Computed values

crystal, system, method, shortest bond from adsorbate I to surface Ir [Å]
atomic I adsorbed on Ir(111) precovered with 5.8 I per nm², 1.03 nm² cell, rev-vdW-DF2, 2.67